Simulation summary

CrZrMg2 (P4/nmm, No. 129) by DFT-r2SCAN => volume 20.3 Å³/atom
CaNiScO4 (C2/c) by r²SCAN+U => volume 13.0 Å³/atom
Hg2CuPtPd2 (P3m1, No. 156) by DFT-r2SCAN => net magnetic moment 0.00 μB/atom
YIF8 (P-1, No. 2) by r²SCAN+rVV10 => formation energy -2.82 eV/atom
CuAcO2 (R-3m, No. 166) by r²SCAN+rVV10 => formation energy -2.46 eV/atom
AgTiF6 (P-1) by DFT-r2SCAN => density 4.04 g/cm³, energy above competing phases -6 meV/atom, cohesive energy 4.37 eV/atom
WAlLa2N5 (Imm2, No. 44) by DFT-r2SCAN => density 7.14 g/cm³, energy above competing phases 181 meV/atom, cohesive energy 6.10 eV/atom
LaAg3Sb2 (P2/c) by r²SCAN+rVV10 => volume 23.5 Å³/atom
KNi6O12 (I4/m), (110) surface by DFT-r2SCAN => surface energy 0.92 J/m2
BiMnO4B (Pnma, No. 62) by r²SCAN+U => density 6.04 g/cm³, energy above competing phases 27 meV/atom
Li2MgCdHfO5 (P1) by DFT-r2SCAN => formation energy -2.61 eV/atom
La2FeTe4 (Immm) by r²SCAN+rVV10 => volume 29.2 Å³/atom
MnLiSiO4 (Pc, No. 7) by DFT-HSE06 => computed least direct gap 2.77 eV, density 2.94 g/cm³, energy above competing phases 163 meV/atom
Sc2Ge (Pnma, No. 62) by DFT-r2SCAN => formation energy -0.76 eV/atom
RuCrP (Pnma, No. 62), (012) surface plane by DFT-r2SCAN => surface energy 2.05 J/m2
CdCs6Br6Cl2 (Fm-3m, No. 225), (100) surface plane by r²SCAN+rVV10 => surface energy 0.15 J/m2